Within DFT-PBEsol, the band of the Si-H stretch of SiH2 bonded to two O (2 modes per cell) at the reacting site after the step O-SiH3* + H2O → O-SiH2(OH)* + H2 (earlier: SiH3(NiPr2) binds at O-H and loses NiPr2 as HNiPr2) on α-cristobalite SiO2(101) with 4.9 single silanols per nm² (1.6 nm² cell) (remark: such values missed their lab check in r2SCAN+rVV10; the product may have lower forms) is found to have a harmonic freq. (intensity-weighted avg.) of 2190 cm-1.
Within r²SCAN+rVV10, Cl on Se's site in monoclinic As2Se3 [P21/c] (on the 4e site with 2 As neighbours at a mean 2.41 Å) is found to have a r_min(Cl–As), charge state q = +1 of 2.25 angstrom, an off-centre displacement of the Cl atom at charge +1 of 0.18 angstrom, a r_min(Cl–As), charge state q = 0 of 2.25 angstrom, an off-centre displacement of the Cl atom at charge 0 of 0.31 angstrom, a r_min(Cl–As), charge state q = -1 of 2.24 angstrom and an off-centre displacement of the Cl atom at charge -1 of 0.35 angstrom.
Within RPBE-D3//r²SCAN+rVV10, SiCl4 adsorbed on amorphous HfO2 with 6.7 OH per nm² (coverage 0.84 per nm², reacted: split into SiCl3 (on O) and Cl (on Hf), 1 Si-Cl bond opened) (remark: not checked against measurements; one small patch, and a learned potential made the glass; other products may be lower) is found to have an energy change on reactive adsorption of the gas-phase molecule (negative if exothermic) of -1.63 eV.
Within r²SCAN + T-matrix and Boltzmann transport, iron substituting for silicon (Fe_Si) in 4H-CSi [P6_3mc] (4H host, 1 × 10^20 cm^-3 spin-1/2 defects of charge +1 on hexagonal silicon sites, scattering by free electrons and holes omitted) (remark: this method missed its lab check on dopants that give free carriers; the defect's scattering is probably a little low; leaves out scattering by the defect's spin or reorientation) is found to have a lattice thermal conductivity perpendicular to the c axis at room temperature of 243 W/(m K) and a lattice thermal conductivity along the c axis at room temperature of 215 W/(m K).
the reaction RuCl(CO)2* → RuCl(CO)* + CO* on Ru(0001) was studied in rev-vdW-DF2, where its length of the breaking Ru-C bond in the transition state equals 2.48 angstrom, its imaginary frequency of the transition state (magnitude, rigid slab) equals 144 cm-1, its net Bader charge on the adsorbate in the activated complex equals -0.76 e and its zero-point energy correction to the forward activation energy equals -0.02 eV.
Within r²SCAN+rVV10//rev-vdW-DF2, the reaction CHCHCHCHCC* + O* → CCHCHCHCC* + OH* on the Cu(111) surface (remark: the same calculation in rev-vdW-DF2 missed its lab check) is found to have an activation energy relative to the separately adsorbed reactants of 0.97 eV.
Within B2GP-PLYP-D3(BJ)//ωB97X-D3(BJ), the GeCl(C2H4) + Cl⁻ channel of DEA to gaseous GeCl2(C2H4) (remark: not checked against measurements) is found to have a thermochemical threshold E_th(0 K) of 0.14 eV.
Within r²SCAN with HSE06 band edges + a hydrogenic model with r²SCAN's band mass, interstitial potassium (K_i) in anatase O2Ti [I4_1/amd] (optimal growth conditions for doping, K at -1.66 eV on a chemical-potential scale where the pure element is 0) (remark: a lower state may be missing; not checked against measurements) is found to have an E_f(q = 0, E_F = E_VBM) of 4.72 eV.
Within r²SCAN+rVV10, wurtzite GaN carrying Zn on the cation sublattice at 2.08% site occupancy and O on the anion sublattice at 2.08% site occupancy (zero external stress, random alloy modelled by one Ga47ZnN47O SQS) is found to have a mean q_B(Ga) of 1.67 e, a mean q_B(Zn) of 1.13 e, a mean q_B(N) of -1.67 e and a mean q_B(O) of -1.34 e.
An O atom (neighbours Ga at 1.86 Å (which has 4 O), Zn at 1.97 Å (4 O), In at 2.14 Å (5 O); 2.59 Å from the defect) at an O vacancy holding two H (charge 0; as two H on metals; the missing O was bonded to 1 In, 1 Ga and 2 Zn; nearest metals Zn at 1.7 Å, Ga at 1.9 Å, Zn at 2.3 Å, In at 2.4 Å and Zn at 3.5 Å) in a-InGaZnO (In:Ga:Zn = 1:3:2) was studied in LAK on r²SCAN geometries (remark: such values missed their lab check; a learned potential made the glass), where its C_Q(¹⁷O) equals 5.15 MHz and its quadrupolar asymmetry parameter η_Q equals 0.75.
A Hf atom (bonded to 4 Cl, and to 3 O of the surface) of intact adsorbed HfCl4 on hydroxylated α-Al2O3(0001) termination with 15.3 μ-OH/nm² (surface coverage 0.73 nm⁻²) was studied in PBEsol ΔSCF on r²SCAN+rVV10 geometries (remark: its lab check passed, but had no case like this; its calibration, in a metal, may not carry over; less sure for a transition metal in a compound), where its Hf 4f7/2 binding energy (referenced to the vacuum level of the adsorbate-free surface, calibrated to one measured line) equals 20.92 eV.
Within ωB97X-D3(BJ), the homogeneous gas reaction in which BCl3 and SiH(CH3)3 swap ligands to yield BHCl2 and SiCl(CH3)3 is found to have a S(TS) − S(separated reactants) at 298 K and 1 bar on the singlet spin surface of -156.1 J/(mol K) and a zero-point energy correction to the activation enthalpy from separated reactants (singlet pathway) of 7.3 kJ/mol.
H3PO4-promoted Si–N bond cleavage by H2O in aqueous solution at a Si(NH2)-NH corner of the silicon nitride model cage Si4(NH)6 (H on the other corners) (associative pathway, 3 additional explicit waters, etchant concentration 1 mol/L) was studied in ωB97M-V/SMD//B3LYP-D4 (remark: this method missed its lab check; the change with temperature is unreliable; ωB97M-V's Si-N barriers are far below those from measured etch rates), where its Δ‡G at 80 °C (greatest increase from the reactants or any preceding local minimum) equals 22.4 kJ/mol, its common logarithm of the transition-state theory (TST) rate per bond per second in 1 molar etchant at 80 °C equals 9.6, its Δ‡G at 160 °C (greatest increase from the reactants or any preceding local minimum) equals 39.3 kJ/mol and its common logarithm of the transition-state theory (TST) rate per bond per second in 1 molar etchant at 160 °C equals 8.2.
The initial uptake of HfCl4 after the inhibitor 1,2,4-triazole (100 Pa; a full layer wherever it stays) on clean W(110) vs. a-Si3N4 bearing 4.3 NH2/nm² and 4.3 NH/nm² (precursor partial pressure 10 Pa) was studied in transition-state theory on r²SCAN+rVV10 (no better than guessing on published processes) (remark: this method missed its lab check on sticking probabilities; first steps on ideal surfaces, not a film's selectivity; one patch of a glass that a learned potential made; the limits are for a further step that takes 1 s or no time; the slab has a lower form; this approach missed its lab check on selectivity; uptake on Si3N4 may be too high; uptake on W(110) may be too high), where its lower bound on log10(r_uptake on W(110) / r_uptake on Si3N4) at 350 °C equals -1.7 and its upper limit of the log10 uptake-rate ratio W(110)/Si3N4 at 350 °C equals 0.0.
Within HSE06 on r²SCAN geometries, an O atom (bonded to 4 In at 2.15 to 2.34 Å) in amorphous In2O3 (a-In2O3) (defect-free, melt-quenched sample 2) (remark: such values missed their lab check; a learned potential made the glass) is found to have a C_Q(¹⁷O) of 2.85 MHz.
Within ωB97M-V//ωB97X-D3(BJ), the insertion channel of the gas-phase SiF2 + Ga(CH3)3 reaction leading to Ga(SiF2CH3)(CH3)2 is found to have an enthalpy of reaction at 298 K of -144.6 kJ/mol, a reaction Gibbs energy Δ_rG at 100 °C and 1 bar of -92.1 kJ/mol, a reaction Gibbs energy Δ_rG at 200 °C and 1 bar of -77.5 kJ/mol, a reaction Gibbs energy Δ_rG at 300 °C and 1 bar of -63.1 kJ/mol and a reaction Gibbs energy Δ_rG at 400 °C and 1 bar of -48.9 kJ/mol.
Within RPBE//r²SCAN+rVV10, the reaction N-H* + N-SiH(NMe2)2* → (N)2SiH(NMe2)* + HNMe2 (later ligand exchange; following N-H* + SiH(NMe2)3 → N-SiH(NMe2)2* + HNMe2; the grafted Si is bonded to one NH of the surface) on β-Si3N4(0001), surface coverage 6.0 NH2 nm⁻² and 6.0 NH nm⁻² (slab model with a 1.50 nm² lateral cell) (remark: not checked against measurements) is found to have a reaction energy to the separated products at the best site found of 0.57 eV.
an extra Ga atom in amorphous phosphosilicate with eight Si per P (q = +1 e, averaged over the simulation cells) was studied in r²SCAN+rVV10 on r²SCAN geometries (remark: not checked against measurements; the glass is a bond-switching model), where its migration energy barrier to a distance of 10 Å, referenced to the lowest site equals 1.14 eV.
an isolated system of one neutral molybdenum atom and one neutral palladium atom (collision: head-on, energy: CM frame, electronic state: lowest found) was studied in scalar-relativistic LDA (remark: not checked against measurements), where its classical turning point at 1000 eV equals 0.686 angstrom and its classical turning point at 3000 eV equals 0.487 angstrom.
Within r²SCAN+rVV10 on r²SCAN geometries, decohesion at a (111) layer of titanium atoms substituting for silicon in Si [Fd-3m] (Ti areal density 1.95 nm⁻², i.e. 1 per 4 in-plane primitive cells, uncharged cell, interlayer spacing 2.36 Å at the cut) (remark: not checked against measurements; may depend on the slab's thickness; less certain, as the guest may lift the face's reconstruction) is found to have a change in relaxed work of separation per Ti atom (bulk-to-surface segregation energy, negative if embrittling) of -1.78 eV, a change in relaxed work of separation ΔW_sep/W_sep,0 relative to the pure crystal of -16.8 % and a relaxed cleavage energy (sum over both faces) of 2.74 J/m².
Within DFT (LDA), GaN (wurtzite), Y content 4.17% of cation sites (no applied stress, one SQS realization with cell contents Ga46Y2N48, uniformly poled (one domain)) (remark: the same calculation in r2SCAN+rVV10 missed its lab check) is found to have a d33 of 3.6 pm/V, a d31 of -1.8 pm/V, a d15 of -3.8 pm/V and a d33,f with in-plane substrate clamping, along c of 2.54 pm/V.
Within hybrid DFT (HSE06), a Si dangling bond (backed by three Si, a centre of the Pb family) near the interface of interface between Si4O5N2 and Si(001) (0.9 Å into the Si from interface 1, total charge 0, reaction: Si-H → bare Si + H on a nearby anion) (remark: one path at one site in one model; the bonds that change differ from those named; this method missed its lab check) is found to have an energy barrier from the initial state to the transition state of 2.00 eV, a reverse reaction barrier of 0.89 eV and an E_FS − E_IS of 1.11 eV.
Within r²SCAN ΔSCF, an In atom (with a share of the trapped electrons; neighbours O at 2.13, 2.16 and 2.18 Å; nearest metal In at 2.80 Å; 3.43 Å from the defect) at interstitial H (charge -1; as a hydroxyl; nearest metals Zn at 2.2 Å, Ga at 2.4 Å, Ga at 2.6 Å, In at 2.7 Å and Ga at 3.1 Å) in amorphous InGaZnO4 (a-InGaZnO4) (remark: not checked against measurements; a learned potential made the glass; the structure isn't a minimum in HSE06; metals trap two of the electrons, and in HSE06 such forms are almost never as stable as charge +1; includes a lasting rearrangement of the glass; without the cell's charged background, about 0.2 eV higher per unit of positive charge) is found to have an E_B(In 3d) − ⟨E_B(In 3d, defect-free film)⟩ of 0.05 eV.
Within LAK on r²SCAN geometries, an O atom (bonded to 1 In, 2 Ga and 1 Zn; 2.66 Å from the defect) at interstitial H (charge +1; as a hydroxyl; nearest metals Ga at 2.4 Å, In at 2.5 Å, Ga at 2.7 Å, Ga at 2.8 Å and In at 3.2 Å) in a-InGaZnO (In:Ga:Zn = 2:2:1) (remark: such values missed their lab check; a learned potential made the glass; the sign means little, as η is near 1) is found to have a C_Q(¹⁷O) of -3.65 MHz.
Within ωB97M-V//ωB97X-D3(BJ), the gas-phase ligand exchange Rh(hfac)(CO)2 + Al(CH3)3 → Rh(CH3)(CO)2 + Al(hfac)(CH3)2 (hfac: hexafluoroacetylacetonate) (remark: not checked against measurements) is found to have an enthalpy of reaction at 298 K of -33.8 kJ/mol, a reaction Gibbs energy Δ_rG at 100 °C and 1 bar of -39.5 kJ/mol, a reaction Gibbs energy Δ_rG at 200 °C and 1 bar of -41.4 kJ/mol, a reaction Gibbs energy Δ_rG at 300 °C and 1 bar of -43.3 kJ/mol and a reaction Gibbs energy Δ_rG at 400 °C and 1 bar of -45.3 kJ/mol.
Within ωB97X-D3(BJ), the gas-phase ligand exchange Si(CH3)3(N(CH3)2) + Zn(C2H5)2 → Si(CH2CH3)(CH3)3 + Zn(N(CH3)2)(C2H5) is found to have a first reactant's reacting Si–N bond length of 1.74 angstrom, a Mayer bond order of the reacting Si-N bond in the first reactant of 1.07, a Hirshfeld charge q_Si in reactant 1 of 0.41 e, a second reactant's reacting Zn–C bond length of 1.96 angstrom, a Mayer's bond order for the reacting zinc-carbon bond in the second-listed reactant of 0.97 and a Zn Hirshfeld charge (reactant 2) of 0.48 e.
One impact of a neutral 6.8 eV Xe atom on pristine platinum (111) surface (polar angle of incidence 30°, impact parameters of 1.38 Å and 1.12 Å with respect to two first-layer Pt atoms, surface temperature 0 K, depth counted downward from the top host atom) was studied in r²SCAN molecular dynamics (remark: one trajectory, not a mean), where its depth z of the projectile 1.3 fs into the simulation equals -4.23 angstrom, its depth z of the projectile 24 fs into the simulation equals -3.61 angstrom, its depth z of the projectile 44.4 fs into the simulation equals -3.04 angstrom, its depth z of the projectile 65 fs into the simulation equals -2.48 angstrom, its depth z of the projectile 87.8 fs into the simulation equals -1.96 angstrom and its depth z of the projectile 93.5 fs into the simulation equals -1.88 angstrom.
H* + NbI5* → HI* + NbI4* on Si-terminated NbSi2(10-12) was studied in rev-vdW-DF2 (remark: further bonds break past the saddle), where its length of the breaking Nb-I bond in the transition state equals 3.67 angstrom, its length of the forming I-H bond in the transition state equals 1.71 angstrom, its imaginary frequency of the transition state (magnitude, rigid slab) equals 45 cm-1, its net Bader charge on the adsorbate in the activated complex equals -0.49 e and its zero-point energy correction to the forward activation energy equals -0.06 eV.
near-interface regular oxygen atom, a-SiO2 on a-InGaZnO4, model no. 2 (4.4 Å into the amorphous InGaZnO4 from interface 2, total charge +1, reaction: O-H → H on another O, sought towards the channel's middle) was studied in r²SCAN + harmonic transition-state theory (remark: one path at one site in one model; only H's modes are counted, with one too many at the saddle; no tunnelling; not checked against measurements), where its k_H/k_D for the forward reaction at 125 °C equals 2.3 and its k_H/k_D for the forward reaction at 400 °C equals 1.5.
Within PBE0-D3(BJ), the gas-phase reaction WCl5(OEt) → WCl5 + OEt is found to have a r(W-O), leaving ligand, reactant geometry of 1.810 angstrom, a sum of Wiberg-Mayer bond orders to the leaving ligand of 1.15, a relaxed force constant of the bond that breaks of 470 N/m, an atoms-in-molecules (AIM) charge on the leaving ligand in the reactant of -0.32 e and a ΔE_elec for dissociation into unrelaxed fragments of 394 kJ/mol.
substitutional N at the O site in a-InGaZnO with In:Ga:Zn = 3:1:1 (O site, d(In–O) = 2.06, 2.06, 2.17 Å in the defect-free cell) was studied in DD-PBE0 (remark: a learned potential made the glass; not checked against measurements, and a related check on crystals missed; a single hole may be bound too weakly; one site in one model), where its donor level (0/+1) below E_c equals 0.93 eV, its acceptor level (-1/0) below E_c equals 0.79 eV, its donor level (0/+1) above E_v equals 2.07 eV and its acceptor level (-1/0) above E_v equals 2.21 eV.
a free-standing (100) film of 6 cation layers cut from polar orthorhombic (Pca21) ZrO2 (polar axis c, in-plane lattice relaxed, with areas as cut, bare) was studied in r²SCAN+rVV10 (remark: not checked against measurements; the film left that phase as it relaxed, and what it became depends on the search), where its mean cation–anion bond length in cation layer 1 (numbered from the surface, average of the two faces) equals 2.074 angstrom, its mean cation–anion bond length in cation layer 2 (numbered from the surface, average of the two faces) equals 2.126 angstrom and its mean cation–anion bond length in cation layer 3 (numbered from the surface, average of the two faces) equals 2.139 angstrom.